{"formula": "low-density amorphous structure of InGaZnO4 at 5.24 grams per cubic centimetre", "case": "O atom (bonded to 2 In and 1 Zn; 3.98 Å from the defect) at an O vacancy holding one H (charge +1; as H on metal; the missing O was bonded to 2 Ga and 1 Zn; nearest metals Ga at 1.7 Å, Ga at 1.8 Å, Zn at 3.4 Å, Ga at 3.9 Å and In at 3.9 Å)", "xc": "r2SCAN", "remark": "such values missed their lab check; a learned potential made the glass", "electric quadrupole coupling constant C_Q of the O-17 nucleus [MHz]": 5.36, "EFG asymmetry parameter η": 0.86}
{"formula": "Al3Ru2", "sg": "#139", "case": "point defect N_i, most stable site, N next to 2 Al and 4 Ru, N taken from NH3 with release of H2", "xc": "r2SCAN+rVV10 on rescaled r2SCAN geometries", "remark": "not checked against measurements", "dissolution energy neglecting zero-point vibrations [eV]": 1.25, "E_sol incl. r2SCAN ZPE [eV]": 0.84}
{"formula": "gas-phase CO⁺ formation via e⁻ + Ru(CO)(N2) → Ru(N2) + CO⁺ + 2e⁻", "xc": "B2GP-PLYP-D3(BJ)//ωB97X-D3(BJ)", "remark": "not checked against measurements", "thermochemical threshold at 0 K [eV]": 16.39}
{"formula": "dissociative ionization of gaseous RuFCl2 into RuCl2 + F⁺ + 2 e⁻ by electron impact", "xc": "ωB97M-V//ωB97X-D3(BJ)", "remark": "not checked against measurements", "thermochemical threshold at 0 K [eV]": 20.68}
{"formula": "abstraction saddle point of the gas-phase reaction WF6 + CH3 → WF5 + CH3F", "case": "doublet path", "xc": "ωB97X-D3(BJ)", "unsigned imaginary frequency ν_i [cm-1]": 970, "r_W–C (extra reactant–reactant bond) [Å]": 3.39, "MBO(W–C) for the additional bond between reactants 1 and 2": 0.30, "sum of Hirshfeld atomic charges Σq over the fragment from reactant 1 [e]": -0.25, "sum of atomic spin populations over the first reactant": 0.51}
{"formula": "N substituting for O in a W(110)/monoclinic HfO2(010)/W(110) stack", "case": "1.5 Å from the electrode's outer plane at interface 1, at a site bonded to 1 Hf + 2 W, 9.4×10¹³ per cm²", "xc": "PBEsol", "remark": "one site in one model; the defect moves or rebonds away from this site; includes a wider rearrangement of the stack; not checked against measurements", "formation energy at the Fermi energy of the electrode, using N2 and O2 molecules as chemical potential references [eV]": 1.79}
{"formula": "aqueous [CeF(OH)(H2O)6]²⁺ ion", "case": "square antiprismatic, singlet", "xc": "ωB97M-V/SMD//B3LYP-D4 with 12 explicit outer waters", "Σq_IAO(outer H2O) [e]": 0.63}
{"formula": "Ru(0001) with adsorbed PF", "xc": "rev-vdW-DF2", "nearest-neighbour P_ads–Ru_surf distance [Å]": 2.27, "F-P bond length of the adsorbed species [Å]": 1.60}
{"formula": "hydroxylated α-cristobalite SiO2(101) (single silanols, 4.9 OH/nm²)", "case": "C atom (in C4H11NSi; bonded to 3 H and Si; one of 2 alike) of the adsorbed product of the step O-SiMe2(NMe2)* + H → O-SiMe2(NMeCH2)* + H2 (earlier: SiMe2(NMe2)2 binds at O-H and loses NMe2 as HNMe2), coverage 0.61 per nm²", "xc": "r2SCAN on r2SCAN+rVV10 geometries", "remark": "the product may have lower forms", "ground-state Bader charge of C [e]": -0.79, "C Bader charge (core-hole state, incl. hole charge) [e]": -1.42, "extra electrons in the adsorbate's Bader volumes with the core hole relative to the ground state (overestimate of charge transfer)": 0.08}
{"formula": "free pair of neutral cobalt and rubidium atoms", "case": "lowest electronic state found, head-on collision, by centre-of-mass energy", "xc": "scalar-relativistic Hartree-Fock", "remark": "not checked against measurements", "internuclear separation at closest approach for E = 3 eV [Å]": 2.322, "internuclear separation at closest approach for E = 10 eV [Å]": 1.681, "internuclear separation at closest approach for E = 30 eV [Å]": 1.333, "internuclear separation at closest approach for E = 100 eV [Å]": 1.026, "internuclear separation at closest approach for E = 300 eV [Å]": 0.804, "internuclear separation at closest approach for E = 1000 eV [Å]": 0.583}
{"formula": "amorphous In-Ga-Zn oxide (In:Ga:Zn = 2:3:1)", "case": "O atom (bonded to 2 Ga and 1 Zn; 3.07 Å from the defect) (the lower in coupling of 2 such) at an O vacancy holding one H (charge +1; as H on metal; the missing O was bonded to 1 In and 2 Ga; nearest metals Ga at 1.8 Å, In at 2.2 Å, Ga at 2.9 Å, Ga at 3.4 Å and Ga at 3.6 Å)", "xc": "HSE06 on r2SCAN geometries", "remark": "such values missed their lab check; a learned potential made the glass; includes a lasting rearrangement of the glass; the sign means little, as η is near 1", "electric quadrupole coupling constant C_Q of the O-17 nucleus [MHz]": 5.09}
{"formula": "(0001) surface of β-Si3N4 bearing 6.0 NH2 and 6.0 NH per square nanometer", "case": "band of the C-H stretch of CH3 bonded to O (mixed with the antisymmetric C-H stretch of CH3 bonded to O; one mode per cell) at the reacting site after the step N-H* + Hf(OMe)4 → N-Hf(OMe)3* + MeOH, 1.5 nm² cell", "xc": "PBEsol", "remark": "the product may have lower forms", "average length of the stretching bonds [Å]": 1.111}
{"formula": "AlHBr(a) → AlBr(a) + H(a) on Al3Sc(111)-Al/Sc", "xc": "rev-vdW-DF2", "remark": "this method puts whole depositions too far uphill", "reaction energy for separately adsorbed reactants and products [eV]": -0.13}
{"formula": "stack of MoS2, MoS2 and WS2 (bottom to top) in AbA BcB CaC stacking", "case": "sites lettered from the bottom, anions in capitals, strained to a common lattice", "xc": "LDA", "remark": "not checked against measurements", "VBM relative to the vacuum level above [eV]": -5.493, "conduction band edge E_c relative to the vacuum level on the upper side [eV]": -4.549}
{"formula": "Al(111) (clean surface)", "case": "surface Al atom (bonded to 6 Al, and to Cl of the adsorbate; 0.3 Å above the adsorbate-free surface's top heavy atom) beside intact adsorbed HfCl4, coverage 0.91 per nm²", "xc": "r2SCAN on r2SCAN+rVV10 geometries", "ground-state Bader charge of Al [e]": 0.59, "Al Bader charge (core-hole state, incl. hole charge) [e]": -0.62}
{"formula": "the aqueous cleavage of the Ge-O bond of GeF3-OGe(OH)3 (a cluster model of GeO2) by HF2⁻", "case": "3 further explicit waters, etchant at 1 mol/L, associative path", "xc": "ωB97M-V/SMD//B3LYP-D4", "remark": "this method missed its lab check", "ΔG‡ at 25 °C (maximum rise in G from the reactants or any prior on- or off-path minimum) [kJ mol⁻¹]": 48.0, "log10 of the per-bond transition state theory rate in s⁻¹ at 25 °C in 1 M etchant": 4.4}
{"formula": "amorphous In-Ga-Zn oxide (In:Ga:Zn = 1:3:6)", "case": "O atom (neighbours Zn at 2.03 Å (which has 4 O), Zn at 2.03 Å (4 O), In at 2.15 Å (5 O), In at 2.15 Å (4 O); 3.0 Å from the defect) at an O vacancy (charge +1; the missing O was bonded to 3 In and 1 Zn; nearest metals In at 2.3 Å, Zn at 2.5 Å, In at 2.5 Å, In at 2.6 Å and In at 3.0 Å)", "xc": "r2SCAN", "remark": "not checked against measurements; a learned potential made the glass; it may ionize in a larger cell; this form is never the stable one in HSE06", "¹⁷O isotropic hfcc [MHz]": -135, "principal ¹⁷O HFCC (smallest in magnitude) [MHz]": -123, "principal value of A(¹⁷O) with the second-largest magnitude [MHz]": -124, "¹⁷O hyperfine principal value (largest in magnitude) [MHz]": -157}
{"formula": "gallium nitride", "case": "point defect Mo_i, net spin 0 μB at charge +4 and 1 μB at charge +3, in a metastable form at charge +3", "xc": "r2SCAN", "remark": "a lower electronic state was found", "offset ΔQ of the potential energy curve minima for charge states +4 and +3 [amu^½ Å]": 3.30, "ΔR_max between charge states +4 and +3 [Å]": 0.21}
{"formula": "aqueous Si-O hydrolysis of low-k OSG (cluster model Si(OSiH3)2(CH3)-OSiH3)", "case": "3 further explicit waters, in pure water, associative path", "xc": "B3LYP-D4/C-PCM", "remark": "this method missed its lab check", "increase in Gibbs energy at 25 °C across the pair of points setting the barrier in ωB97M-V [kJ mol⁻¹]": 125.3}
{"formula": "polar orthorhombic (Pca21) HfO2 with uncompensated vacancies on 1.56% of the O sites", "case": "(111) film at +2% biaxial strain, Hf32O63 cell, single domain, axis 1 the long one and 3 along the polarization as counted from fluorite", "xc": "r2SCAN+rVV10", "remark": "not checked against measurements", "C44 [GPa]": 92, "C55 [GPa]": 79, "C66 [GPa]": 124}
{"formula": "aqueous reaction in which a water molecule, assisted by HF, cleaves the Si-F bond of Si(OH)F2-F", "case": "3 further explicit waters, etchant at 1 mol/L, associative path", "xc": "ωB97M-V/C-PCM//B3LYP-D4", "remark": "this method missed its lab check", "complexation free energy at 25 °C (reactant complex minus separated reactants) [kJ mol⁻¹]": 39.1, "Gibbs free energy of the first intermediate (adduct) relative to the separated reactants at 25 °C [kJ mol⁻¹]": 20.2, "relative free energy at 25 °C of the adduct formed as the second intermediate, with the sum of the isolated reactants set to zero [kJ mol⁻¹]": 25.8, "G(TS3) − G(separated reactants) at 25 °C for Si–F bond breaking with 3 H transfers [kJ mol⁻¹]": 55.6, "Gibbs free energy of the product complex relative to the separated reactants at 25 °C [kJ mol⁻¹]": 28.7}
{"formula": "the aqueous cleavage of the Si-Ge bond of Si(GeH3)(OH)2-GeH3 (a cluster model of SiGe) by water (helped by ethylenediamine)", "case": "3 further explicit waters, etchant at 1 mol/L, associative path", "xc": "r2SCAN-D4/SMD//B3LYP-D4", "remark": "this method missed its lab check; ωB97M-V's barriers for Ge and SiGe are far above those from measured etch rates", "activation free energy at 25 °C (largest rise from the reactants or any earlier minimum) [kJ mol⁻¹]": 39.0, "log10 of the per-bond transition state theory rate in s⁻¹ at 25 °C in 1 M etchant": 6.0}
{"formula": "the gas-phase reaction HfI4 + Si(OH)(NH2)3 → Hf(OSi(NH2)3)I3 + HI", "case": "second reactant: a molecular model of a silanol on nitride; surface modeled: silicon nitride", "xc": "transition-state theory with Eckart tunneling on PBE0-D3(BJ)//ωB97X-D3(BJ)", "remark": "not checked against measurements; another of the model's groups binds in the highest saddle, which may lie too low; overstated, as the saddle lies below the reactants", "common logarithm of the high-pressure limiting rate coefficient in cm³ molecule⁻¹ s⁻¹ at 100 °C": -9.9, "common logarithm of the high-pressure limiting rate coefficient in cm³ molecule⁻¹ s⁻¹ at 200 °C": -10.9, "common logarithm of the high-pressure limiting rate coefficient in cm³ molecule⁻¹ s⁻¹ at 300 °C": -11.8, "common logarithm of the high-pressure limiting rate coefficient in cm³ molecule⁻¹ s⁻¹ at 400 °C": -12.5}
{"formula": "N2 on Cl-precovered Rh(111) (7.0 Cl/nm²)", "case": "1.01 nm² cell", "xc": "RPBE//rev-vdW-DF2", "remark": "the same calculation in rev-vdW-DF2 missed its lab check on clean surfaces; it binds differently on the clean surface", "ΔE_ads relative to the clean surface (positive = weaker adsorption) [eV]": 0.25}